Computed values

PBEsol, with HSE06's band energies gives orthorhombic LiK₂P [Cmcm] a τ_m (electrons) of 20 fs, an electron mobility μ_e along the most favorable axis, from full electron–phonon matrix elements of 160 cm2/V·s, a m*_DOS (electrons, HSE06 bands) of 0.23 m_0, an n-type Seebeck coefficient magnitude predicted by that model for 10¹⁸ carriers/cm³ of 290 uV/K, a weighted electron mobility μ(m*_DOS/m_e)^(3/2) of 16 cm2/V·s and a relative contribution of acoustic phonons to the resistivity for conduction electrons, to the nearest 5 per cent of 0.0 %.

PBEsol, with HSE06's band energies gives tetragonal ZnLiRbO₂ [I4̄m2] a τ_m (electrons) of 11 fs, an electron mobility μ_e along the most favorable axis, from full electron–phonon matrix elements of 54 cm2/V·s, a m*_DOS (electrons, HSE06 bands) of 0.35 m_0, a weighted electron mobility μ(m*_DOS/m_e)^(3/2) of 11 cm2/V·s, an electron mobility μ_n parallel to c (tetragonal, trigonal or hexagonal symmetry) of 51 cm2/V·s and an electron mobility perpendicular to the c axis in a tetragonal, trigonal or hexagonal crystal of 54 cm2/V·s.